DFT results

| Compound | Case | Functional | Remark | Surface coverage that minimizes the energy per molecule (out of 3.72, 4.35 and 5.21) [molecules/nm²] |
|---|---|---|---|---|
| (110) face of bare tantalum | ordered monolayer of the carboxylic acid C7H6O2 (R-COOH → RCOO* + ½ H2, R = phenyl) | optB88-vdW on rev-vdW-DF2 geometries | this kind of calculation missed its lab check; at one density or more, a carboxylate has bent over, and binds through its carbon too | 3.72 |